[MACE-MPA-0 (machine-learned potential)] Ir4HgAl3 in P4/mmm, no. 123 (remark: doubtful: it relaxed to a cell whose proportions differ from the given one's by over 8%): formation energy = -0.5 eV/atom
[DFT-PBEsol] In4Al3Sb7 in R3m, no. 160, R3m configuration, 14% heteroatomic pairs: formation energy = -0.1 eV/atom
[vdW-DF-cx] Ta3Cu2Al4 in C2/m, no. 12 (remark: doubtful: it includes the strain energy of another functional's geometry): formation energy = -0.1 eV/atom
[PET-OMat-S (machine-learned potential)] V3Mo3RhGa in R3, no. 146: formation energy = -0.2 eV/atom
[DFT (LDA)] Sr2IrH5 in I4mm, no. 107: formation energy = -0.8 eV/atom
[r2SCAN+D3(BJ)] ZnAl2GeO6 in P-3m1, no. 164: formation energy = -2.4 eV/atom
[SCAN+rVV10] Mg2CdZnTe4 in I-42m, no. 121 (remark: doubtful: it includes the strain energy of another functional's geometry): formation energy = -0.7 eV/atom
[DFT (LDA)] HfPtSe2Te2 in P-3m1, no. 164 (remark: doubtful: it includes the strain energy of another functional's geometry): formation energy = -0.6 eV/atom
[DFT-HSE06] Zn2AlNS2 in Cmc21: formation energy = -1.0 eV/atom
[DFT-r2SCAN] Ba2Mg2Sb2O in I4/mmm, no. 139: formation energy = -1.5 eV/atom
[DFT (LDA)] Rb3AlF6 in I4/mmm, no. 139 (remark: doubtful: it includes the strain energy of another functional's geometry): formation energy = -3.3 eV/atom
[DFT-r2SCAN] MgAu5Sn in P4/mmm, no. 123: formation energy = -0.2 eV/atom
[DFT-HSE06] La4BiTe3 in Cmmm: formation energy = -1.7 eV/atom
[DFT-PBEsol] AlTaO4 in P21/c: formation energy = -3.0 eV/atom
[DFT-HSE06] TaAlGe in I4mm, no. 107: formation energy = -0.1 eV/atom
[PET-OMat-S (machine-learned potential)] RhAl5 in P-3m1, no. 164: formation energy = -0.3 eV/atom